Computed values

YbFe2Ge2 (space group I4/mmm), (100) surface, 5.8 Å film; SevenNet-l3i5 (machine-learned potential); E_surf: 1.18 J/m^2
monoclinic Mo8NbTa2 (space group C2/m, No. 12), (001) facet, 6.8 Å film; DFT (PBEsol); E_surf: 3.57 J/m^2
TiV2C2 (space group Immm), (010) surface, 6.0 Å film; DFT (PBEsol); E_surf: 2.47 J/m^2
rhombohedral HgSTe4Zn4 (space group R3m, No. 160), (11-20) facet, 4.3 Å film; DFT-LDA (remark: doubtful: it includes the strain energy of another functional's geometry); E_surf: 0.33 J/m^2
HfTe4 (space group P4/mcc), (110) surface, 9.2 Å film; HSE06 hybrid DFT (remark: doubtful: it includes the strain energy of another functional's geometry); E_surf: 0.03 J/m^2
tetragonal CrTa4 (space group I4/m, No. 87), (100) facet, 3.6 Å film; DFT (PBEsol); E_surf: 2.94 J/m^2
orthorhombic PPd2 (space group Cmc21, No. 36), (110) facet, 7.9 Å film; HSE06 hybrid DFT (remark: doubtful: it includes the strain energy of another functional's geometry); E_surf: 1.10 J/m^2
TlSe-type In0.5Ga0.5Se, (100) facet, 12.1 Å film; PET-OMAD-S (machine-learned potential); E_surf: 0.17 J/m^2